First-principles data

Task: estimate the r2SCAN+rVV10 result for reconstructed F/NH-containing amorphous Si₃N₄ with 0.9 nm⁻² of adsorbed HF (in-plane supercell area: 1.16 nm2) (remark: a rebuilt layer, which a real surface needn't reach; one patch of a glass that a learned potential made).
Answer: mean Bader charge before modification of surface Si bonded to 1 F of the added atoms 3.16 e, average Bader charge on surface Si atoms with 1 added F, after surface modification 3.25 e, average backbond length to N before the modification for surface Si bound to 1 of the added F (intact backbonds only) 1.776 Å and post-modification average Si–N back-bond distance (unbroken bonds) at surface Si sites with 1 added F 1.725 Å

Q: What does rev-vdW-DF2 give for atomic oxygen adsorbed on ruthenium (0001) with chlorine preadsorbed at 5.9 atoms/nm² (periodic surface cell of 1.02 square nanometres)?
A: The q_Bader(ads) is -0.84 e, the work function change upon adsorption, ΔΦ is 0.14 eV and the highest harmonic wavenumber of the adsorbate is 489 cm⁻¹.

Task: estimate the HISS result for a substitutional lanthanum impurity at the zirconium site (La_Zr) in monoclinic zirconia (P2₁/c, no. 14) (M_tot = 1 μ_B at q = 0, M_tot = 0 μ_B at q = -1) (remark: the same atoms are lower as another defect; the host also self-traps holes; such values missed their lab check).
Answer: vertical valence-band-to-defect transition energy, initial charge 0 2.94 eV

Task: estimate the r2SCAN on r2SCAN+rVV10 geometries result for a Ni atom (bonded to 3 C, and to 4 Mo of the surface) of intact adsorbed NiCp2 on clean (110) surface of molybdenum (adsorption density 0.89 nm⁻²) (remark: partly dissociated, with a bond stretched by over 18%; at best metastable, as a reacted form is lower).
Answer: ground-state partial charge on Ni from Bader analysis -0.02 e, final-state Bader charge of Ni, including the core-hole charge 0.16 e and core-hole-induced increase in the adsorbate's Bader electron count (overestimates CT) 0.83